1. trigonal AlAsGa2Sb2 (P3m1): GGA-PBE formation energy from the elements -0.21 eV per atom
2. Pt8SiGe3 (P4/mmm): PET-OMAD-S (machine-learned potential) formation energy from the elements -0.49 eV per atom
3. cubic Cr2O4V (Fd-3m): PW91 formation energy from the elements -1.87 eV per atom
4. monoclinic Al2GaInNP3 (Pm): GGA-PBE formation energy from the elements -0.41 eV per atom
5. trigonal AlAs2In2Sb (P3m1): MS2 (remark: doubtful: it includes the strain energy of another functional's geometry) formation energy from the elements -0.24 eV per atom
6. orthorhombic sodium selenate (Fddd): GGA-PBE formation energy from the elements -1.37 eV per atom [experiment: formation enthalpy -258 kcal/mol (298 K)]
7. orthorhombic C2N4NbTa4W (Imm2): GGA-PBE formation energy from the elements -0.84 eV per atom
8. Ruddlesden-Popper Ba2O4Zr (I4/mmm): vdW-DF-cx (remark: doubtful: it includes the strain energy of another functional's geometry) formation energy from the elements -3.42 eV per atom
9. orthorhombic ordered Sn0.5Ge0.5F2 (C2221): GGA-PBEsol formation energy from the elements -2.17 eV per atom
10. monoclinic Al5As4Ga3Sb4 (Pm): PET-MAD-S 1.6 (machine-learned potential) formation energy from the elements -0.35 eV per atom
11. Na3LiAl4O8 (C2): GGA-PBEsol formation energy from the elements -2.65 eV per atom
12. rhombohedral CdGeSe3 (R3m): optB86b-vdW (remark: doubtful: it includes the strain energy of another functional's geometry) formation energy from the elements -0.19 eV per atom
13. orthorhombic CeCu5LaNi5 (Amm2): optB88-vdW (remark: doubtful: it includes the strain energy of another functional's geometry) formation energy from the elements -0.28 eV per atom
14. monoclinic Cu2In2SSe2Te (C2): PET-MAD-S 1.6 (machine-learned potential) formation energy from the elements -0.52 eV per atom
15. BiSbI6 (R3), sheet, 1 layer: PBE+D3 (remark: doubtful: it includes the strain energy of another functional's geometry) formation energy from the elements -0.76 eV per atom
16. NaLiS3 (Cmc21): GGA-PBEsol formation energy from the elements -0.73 eV per atom